First-principles data

With DFT (r2SCAN), we obtain for Ba3SrGe2Se8 in Pm a formation energy of -1.6 eV/atom.
Calculations on Ti3Ag in P63/mmc with hybrid DFT (HSE06) yield a formation energy of 0.2 eV/atom.
Calculations on SrMgZn in #129 with DFT-LDA yield a formation energy of -0.1 eV/atom.
With OFR2, we obtain for Sc$_2$MoB$_6$ in #191 a formation energy of -0.8 eV/atom.
Calculations on ordered Ga$_{0.5}$Al$_{0.5}$Sb in #26 with PET-MAD-S 1.6+D3(BJ) (machine-learned potential) yield a formation energy of -0.2 eV/atom.
Calculations on NiLi$_7$ in #225 with SCAN (remark: doubtful: it includes the strain energy of another functional's geometry) yield a formation energy of 0.1 eV/atom.
With DFT (PBEsol), we obtain for V$_4$LiCuC$_2$ in #187 a formation energy of -0.2 eV/atom.
Calculations on ordered BaO$_4$I$_{0.5}$Br$_{1.5}$ in #5 with SOGGA (remark: doubtful: it includes the strain energy of another functional's geometry) yield a formation energy of -1.0 eV/atom.
With DFT (r2SCAN), we obtain for Ni$_3$InSn$_2$ in #191 a formation energy of -0.2 eV/atom.
With hybrid DFT (HSE06), we obtain for In3Al2N2P3 in R3m (remark: doubtful: it includes the strain energy of another functional's geometry) a formation energy of -0.3 eV/atom.
With SCAN, we obtain for La$_2$Au in #164 a formation energy of -0.6 eV/atom.
Calculations on ordered Zn$_{0.5}$Cd$_{0.5}$Se$_{0.25}$S$_{0.75}$ in #1 with SevenNet-0 (machine-learned potential) yield a formation energy of -0.6 eV/atom.
Calculations on SrCaSnO$_4$ in #26 with DFT (r2SCAN) yield a formation energy of -2.7 eV/atom.
With DFT (PBEsol), we obtain for ordered Si$_{0.5}$Ge$_{0.5}$Se$_2$O$_6$ in #2 a formation energy of -1.3 eV/atom.
With BEEF-vdW, we obtain for Ti2AlN in R3m (remark: doubtful: it includes the strain energy of another functional's geometry) a formation energy of -1.1 eV/atom.
With optB86b-vdW, we obtain for BaSe3 in P4/mbm a formation energy of -1.1 eV/atom.
Calculations on Zr5Mo in C2/m with PET-OMat-S (machine-learned potential) yield a formation energy of 0.0 eV/atom.
With hybrid DFT (HSE06), we obtain for Ca$_2$In$_3$Sn in #8 a formation energy of -0.4 eV/atom.
Calculations on Ag$_2$MgGeSe$_2$Te$_2$ in #5 with DFT (r2SCAN) yield a formation energy of -0.4 eV/atom.
With DFT (PBEsol), we obtain for Ba$_2$BiSb$_2$ in #71 a formation energy of -0.9 eV/atom.
Calculations on Mg3Zr2TiN6 in C2/m with DFT (PBEsol) yield a formation energy of -1.5 eV/atom.
With hybrid DFT (HSE06), we obtain for Ca3TaO4 in P2/c a formation energy of -2.4 eV/atom.
With DFT (PBEsol), we obtain for Si$_3$CO$_8$ in #1 a formation energy of -2.3 eV/atom.
With DFT (PBEsol), we obtain for In$_2$NAs in #26 a formation energy of 0.0 eV/atom.
Calculations on Sn$_2$PtTe$_6$ in #164 with r²SCAN+rVV10 yield a formation energy of -0.2 eV/atom.
With SevenNet-l3i5 (machine-learned potential), we obtain for K$_2$ScInI$_4$Br$_2$ in #2 a formation energy of -1.4 eV/atom.
With PET-OMat-S (machine-learned potential), we obtain for ordered In$_{0.75}$Al$_{0.25}$Sb in #38 a formation energy of -0.1 eV/atom.
Calculations on KGeO$_6$I in #149 with optB88-vdW yield a formation energy of -1.0 eV/atom.
With DFT (r2SCAN), we obtain for YNi4Sn in Cmmm a formation energy of -0.4 eV/atom.
With mBEEF, we obtain for BaBe$_2$Sb$_2$ in #139 a formation energy of -0.4 eV/atom.
With DFT (r2SCAN), we obtain for CuHg$_2$GaSe$_4$ in #82 a formation energy of -0.4 eV/atom.
Calculations on LiBiS$_2$ in #166 with WC yield a formation energy of -0.6 eV/atom.